DFT results

We ran DFT (PBEsol) on Y4CoPtPd [P2/m] and found that its electronic DOS in a window of about ±0.4 eV centered on the Fermi energy is 0.710 states/eV per atom, its G_VRH is 30.77 GPa, its E_Hill is 82.62 GPa, its isotropic Poisson ratio (VRH) is 0.343, its polycrystalline longitudinal elastic wave velocity vl is 4.084 km/s and its vt (polycrystal) is 1.997 km/s.

When MgZrPd2 [P6_3/mmc, No. 194] is calculated with WC, the computed VBM–CBM gap is 0.00 eV.

When Ga2CS [I-42d, No. 122] (fixed Al2CS cell) is calculated with MS2, the mh* (harmonic average over directions) is 0.343 m_0.

When NaScPb2O6 [R3, No. 146] is calculated with DFT (r2SCAN) (remark: doubtful), the mh* (harmonic average over directions) is 3.192 m_0.

We ran DFT (PBEsol) on Al3PAs2 [I-4m2] (on the lattice of Ga3PAs2) and found that its softest optical mode frequency at q = 0 (negative if unstable) is 86.53 cm-1.

When BeMnSe2 [I-42d, No. 122] is calculated with HLE17, the net spin moment is 0.00 Bohr magnetons per atom.

When In4AlP4Sb [Imm2] is calculated with DFT (r2SCAN), the lattice constant a is 4.202 Å, the lattice constant b is 4.203 Å, the cell length c is 29.69 Å, the volumetric mass density is 4.636 g/cm3, the average nearest-neighbor distance ⟨dNN⟩ is 2.543 Å and the distance from aluminum to the closest atom in its first coordination shell is 2.427 Å.

We ran hybrid DFT (HSE06) on NaLi5S6 [R32] and found that its computed direct gap Eg,dir is 1.914 eV.

When Ta2Zn3Al3 [Pmmm, No. 47] is calculated with DFT (PBEsol), the volume per atom is 15.0 Å³ per atom.

When Hf2MgSi2 [Immm, No. 71] is calculated with DFT (r2SCAN), the volumetric mass density is 8.358 g/cm3, the average nearest-neighbor distance ⟨dNN⟩ is 2.581 Å, the lattice constant a is 3.958 Å, the lattice constant b is 5.586 Å, the cell length c is 7.862 Å and the average distance from the Mg site to its 4 nearest neighbors is 2.549 Å.

When Ba2Ge2AsP3 [C2, No. 5] (uniaxially strained by -0.8% along [001]) is calculated with hybrid DFT (HSE06), the computed direct gap Eg,dir is 1.478 eV, the energy relative to the unstrained structure is 0.440 meV per atom and the applied uniaxial stress (σ > 0 for tension) is -0.633 GPa.

We ran DFT (PBEsol) on Ir7Ag [Fm-3m, No. 225] and found that its bulk modulus B is 344 GPa.

We ran hybrid DFT (HSE06) on HfZr3TiO10 [R3m, No. 160] and found that its computed direct gap Eg,dir is 3.689 eV.

We ran DFT-LDA on Cd3S2Te [Cm, No. 8] (ordered Cm structure) (remark: doubtful: it includes the strain energy of another functional's geometry) and found that its relative energy E_rel (reference: Imm2 ordering) is -0.026 meV per atom.

We ran DFT (PBEsol) on RbK4CuAs2 [R-3m] and found that its second-order elastic constant C33 is 45.68 GPa, its second-order elastic constant C44 is 2.84 GPa, its isotropic Poisson ratio (VRH) is 0.330, its polycrystalline longitudinal elastic wave velocity vl is 3.079 km/s, its vt (polycrystal) is 1.550 km/s and its Debye temperature (elastic) is 165.1 K.

When Hg3Zn5S6Se2 [P3m1] (+0.8% biaxial strain in the (0001) plane) is calculated with Stillinger-Weber (force field), the energy relative to the unstrained structure is 1.061 meV per atom and the average in-plane stress (tensile positive) is 0.954 GPa.